| compound | space group | case | method | VBM depth below vacuum [eV] |
|---|---|---|---|---|
| In4NP3 | P3m1 | (11-20) surface, 8.0 Å film | HSE06 hybrid DFT | 5.7 |
| aluminium sulfide | C2/m, monoclinic | (100) surface plane, 22.3 Å film | DFT-LDA | 6.2 |